DFT results

a single layer of NbOI2-type NbOBr2 (at +4% strain along the halogen-bridged axis with the other axis held, relaxed from a polar start) was studied in DFT (LDA) (remark: the same calculation in r2SCAN+rVV10 missed its lab check; it has no polar well), where its polar displacement of the metals along the metal-oxygen chain axis equals 0.001 Å.